With GGA-PBEsol, we obtain for B2PSb in R3m a lowest zone-center optical phonon frequency (negative if imaginary) of 81.08 cm⁻¹, an average lattice thermal conductivity at 300 K of 113.9 W/(m K), a basal-plane (⊥ c) lattice thermal conductivity at T = 300 K of 147.1 W/(m K) and a κ_l,avg (300 K, no isotope scattering) of 135.1 W/(m K).
With r²SCAN, we obtain for Ga3Al4Sb7 in I-4m2 a lowest zone-center optical phonon frequency (negative if imaginary) of 38.26 cm⁻¹, an average lattice thermal conductivity at 300 K of 33.21 W/(m K), a basal-plane (⊥ c) lattice thermal conductivity at T = 300 K of 37.91 W/(m K) and a κ_l,avg (300 K, no isotope scattering) of 33.90 W/(m K).